Calculated properties

Nb₄N₃ (niobium nitride) in I4/mmm, tetragonal, Fe diffusing by the vacancy mechanism, occupying the Nb lattice site, associated with a missing Nb atom by r²SCAN => QTAIM charge of Fe in the ground-state configuration 0.59 e, μ(Fe) in the lowest-energy state 3.11 μ_B, defect relaxation volume in the ground state -5.3 Å^3, d_min(Fe-N) in the lowest-energy configuration 2.22 Å, d_min(Fe-Nb) in the lowest-energy configuration 2.82 Å
HfC in Fm-3m, interstitial Fe by r²SCAN => Fe Bader charge 0.43 e, local magnetic moment on Fe 2.07 μ_B, relaxation volume ΔV_rel 17.5 Å^3, minimum Fe-C distance 1.96 Å, minimum Fe-Hf distance 2.34 Å
an extra Fe atom in organosilicate glass (SiCOH) with CH2 as a quarter of its bridges, charge +2, mean over cells' lowest sites by r²SCAN (remark: the glass is a bond-switching model) => net Bader charge of Fe 1.46 e, net spin moment 4 μ_B
IrAl in Pm-3m, Fe on Ir's site by r²SCAN => Fe Bader charge -1.20 e, local magnetic moment on Fe 1.31 μ_B, relaxation volume ΔV_rel -3.3 Å^3, minimum Fe-Al distance 2.51 Å, minimum Fe-Ir distance 3.01 Å